crystal	symmetry	method	result	expt.
TaV2O6	Amm2	r2SCAN+U	Curie temperature 151 K; mean field temperature 246 K; Curie Weiss temperature 221 K; magnon bandwidth 175 meV; spin wave stiffness 152 meV Å²; exchange stiffness 1.9 pJ/m	-
TlMnTeO6	P312	DFT (r2SCAN)	Curie temperature 58 K; mean field temperature 69 K; Curie Weiss temperature 69 K; magnon bandwidth 23 meV	-
Y2Co3Ga	P63/mmc	DFT (r2SCAN)	Curie temperature 849 K; mean field temperature 1460 K; Curie Weiss temperature 1460 K; magnon bandwidth 860 meV	-
SrMnCl6	C2/c	r2SCAN+U+rVV10	Curie temperature 20 K; mean field temperature 29 K; Curie Weiss temperature 29 K; magnon bandwidth 9.5 meV; spin wave stiffness 31 meV Å²; exchange stiffness 0.19 pJ/m	-
Cs2AlTe3O12	R-3m	DFT (r2SCAN)	Curie temperature 68 K; mean field temperature 104 K; Curie Weiss temperature 104 K; magnon bandwidth 463 meV	-
Sr2SnVO6	P21/c	r2SCAN+U	Curie temperature 15 K; mean field temperature 19 K; Curie Weiss temperature 19 K; magnon bandwidth 18 meV; spin wave stiffness 51 meV Å²; exchange stiffness 0.16 pJ/m	-
CoNi2Al3	P4/mmm	DFT (r2SCAN)	Curie temperature 229 K; mean field temperature 296 K; Curie Weiss temperature 296 K; magnon bandwidth 286 meV	-
CuRh2O4	I41/amd	DFT (r2SCAN)	Curie temperature 94 K; mean field temperature 113 K; Curie Weiss temperature 113 K; magnon bandwidth 100 meV	Curie-Weiss temperature = -70 K (tetragonally distorted spinel)